Computed values

| formula | space group | method | result |
|---|---|---|---|
| trigonal BaOs2O6 | P-31m | DFT-r2SCAN | EFG tensor eigenvalue Vzz for Ba -8.62 ×10²¹ V/m²; barium electric field gradient (EFG) asymmetry parameter 0.00; Ba quadrupolar coupling constant CQ (absolute value) 49.2 MHz; highest-frequency Ba NQR line 24.6 MHz; EFG tensor eigenvalue Vzz for O 4.75 ×10²¹ V/m²; oxygen electric field gradient (EFG) asymmetry parameter 0.63 |
| ZnScRhO4 | Imma | DFT-r2SCAN | EFG tensor eigenvalue Vzz for Zn -2.59 ×10²¹ V/m²; zinc electric field gradient (EFG) asymmetry parameter 0.84; Zn quadrupolar coupling constant CQ (absolute value) 7.65 MHz; highest-frequency Zn NQR line 2.08 MHz; EFG tensor eigenvalue Vzz for Sc 1.35 ×10²¹ V/m²; scandium electric field gradient (EFG) asymmetry parameter 0.88 |
| monoclinic Mn2P2O7 | P2_1/c | r2SCAN+U | EFG tensor eigenvalue Vzz for Mn 3.89 ×10²¹ V/m²; manganese electric field gradient (EFG) asymmetry parameter 0.45; Mn quadrupolar coupling constant CQ (absolute value) 31.0 MHz; highest-frequency Mn NQR line 8.97 MHz; EFG tensor eigenvalue Vzz for P 6.41 ×10²¹ V/m²; phosphorus electric field gradient (EFG) asymmetry parameter 0.14 |
| orthorhombic Ba2CaGaTe5 | Cmc2_1 | r2SCAN+rVV10 | EFG tensor eigenvalue Vzz for Ca -0.88 ×10²¹ V/m²; calcium electric field gradient (EFG) asymmetry parameter 0.16; Ca quadrupolar coupling constant CQ (absolute value) 0.864 MHz; highest-frequency Ca NQR line 0.185 MHz; EFG tensor eigenvalue Vzz for Ga -2.17 ×10²¹ V/m²; gallium electric field gradient (EFG) asymmetry parameter 0.41 |
| LiCaPaF8 | I-4 | DFT-r2SCAN | EFG tensor eigenvalue Vzz for Li 0.107 ×10²¹ V/m²; lithium electric field gradient (EFG) asymmetry parameter 0.00; Li quadrupolar coupling constant CQ (absolute value) 0.104 MHz; highest-frequency Li NQR line 0.052 MHz; EFG tensor eigenvalue Vzz for Ca -0.66 ×10²¹ V/m²; calcium electric field gradient (EFG) asymmetry parameter 0.00 |
| Sr3Y2UN6 | C2/m | DFT-r2SCAN | EFG tensor eigenvalue Vzz for Y 5.94 ×10²¹ V/m²; yttrium electric field gradient (EFG) asymmetry parameter 0.00; EFG tensor eigenvalue Vzz for U 22.2 ×10²¹ V/m²; uranium electric field gradient (EFG) asymmetry parameter 0.00 |
| monoclinic Ba2AgIn | P2_1/m | DFT-r2SCAN | EFG tensor eigenvalue Vzz for Ag -17.1 ×10²¹ V/m²; silver electric field gradient (EFG) asymmetry parameter 0.17; EFG tensor eigenvalue Vzz for In 5.79 ×10²¹ V/m²; indium electric field gradient (EFG) asymmetry parameter 0.09; In quadrupolar coupling constant CQ (absolute value) 108 MHz; highest-frequency In NQR line 18.0 MHz |
| orthorhombic YScPdAu | Amm2 | DFT-r2SCAN | EFG tensor eigenvalue Vzz for Y -2.24 ×10²¹ V/m²; yttrium electric field gradient (EFG) asymmetry parameter 0.07; EFG tensor eigenvalue Vzz for Sc 0.34 ×10²¹ V/m²; scandium electric field gradient (EFG) asymmetry parameter 0.87; Sc quadrupolar coupling constant CQ (absolute value) 1.82 MHz; highest-frequency Sc NQR line 0.357 MHz |